DFT results

[rev-vdW-DF2] the reaction Ru(acac)3* → Ru(acac)2* + acac* on Al-terminated RuAl(100) precovered with 1.9 CH3CH(CH2)CH3 per nm², 1.61 nm² cell, acac: acetylacetonate (remark: this method missed its lab check on clean surfaces' barriers; a lower path may have been missed; any barrier to entering the layer is left out; no saddle, and the path may rise further): highest energy on the proposed pathway, relative to the vapor-phase reactant = -2.78 eV
[optB88-vdW//rev-vdW-DF2] the reaction H2O2* → 2 OH* on W(110) (remark: the same calculation in rev-vdW-DF2 missed its lab check; no saddle, as the path falls straight to the products; a reactant or product has no intact minimum): highest energy on the proposed pathway, relative to the vapor-phase reactant = -0.97 eV
[optB88-vdW//rev-vdW-DF2] AlCl3* → AlCl2* + Cl* on the Al-terminated Al3Ti(110) surface with 3.6 CH3CH(CH3)O/nm² preadsorbed, supercell area of 1.4 nm² (remark: the same calculation in rev-vdW-DF2 missed its lab check on clean surfaces' barriers; the layer rearranges into a higher form than its reference, and a lower one may exist; no saddle was found on the path): highest energy on the proposed pathway, relative to the vapor-phase reactant = -1.85 eV, shift in the gas-referenced energy maximum of the proposed path relative to the clean surface = -0.05 eV
[rev-vdW-DF2] reaction Co(Me-amd)2* → Co(Me-amd)* + Me-amd* on Si-terminated CoSi2(111) precovered with 5.4 CH3 per nm², 1.49 nm² cell, Me-amd: N,N'-dimethylacetamidinate (remark: this method missed its lab check on clean surfaces' barriers; the barrier may be far too high, as the path may not begin at the reactant's lowest pose; the surface itself rearranges; the barrier may be far too high, as the top wasn't joined to the reactant; no saddle, as the path falls straight to the products): highest energy on the proposed pathway, relative to the vapor-phase reactant = -2.48 eV
[r2SCAN+rVV10//rev-vdW-DF2] the reaction Rh(acac)(CO)2* → Rh(CO)2* + acac* on Rh(211) precovered with 11.2 B per nm², 1.78 nm² cell, acac: acetylacetonate (remark: the same calculation in rev-vdW-DF2 missed its lab check on clean surfaces' barriers; no saddle, and the path may rise further; the slab's lower magnetic state isn't used): highest energy on the proposed pathway, relative to the vapor-phase reactant = -3.10 eV
[RPBE//rev-vdW-DF2] *BHF2 → *BF2 + *H over Ir(100) (remark: no saddle, as the path falls straight to the products; a reactant or product has no intact minimum): highest energy on the proposed pathway, relative to the vapor-phase reactant = -0.01 eV
[r2SCAN+rVV10//rev-vdW-DF2] *Zn(C2H5)Cl → *Zn(C2H5) + *Cl over Co(0001) (remark: the same calculation in rev-vdW-DF2 missed its lab check; no saddle, as the path falls straight to the products; a reactant or product has no intact minimum): highest energy on the proposed pathway, relative to the vapor-phase reactant = -1.30 eV
[r2SCAN+rVV10//rev-vdW-DF2] the reaction AlH3(N(CH3)3)* → AlH2(N(CH3)3)* + H* on Al-terminated γ-TiAl(110) precovered with 8.8 Cl per nm², 1.37 nm² cell (remark: the same calculation in rev-vdW-DF2 missed its lab check on clean surfaces' barriers; the layer has a lower arrangement that the search missed; the surface itself rearranges; counts from the reactant's rearranged layer; the search may have missed a lower arrangement of the layer; may include a further rebuilding of the surface; the layer is metastable; no saddle, as the path falls straight to the products; the slab's lower magnetic state isn't used): highest energy on the proposed pathway, relative to the vapor-phase reactant = -1.98 eV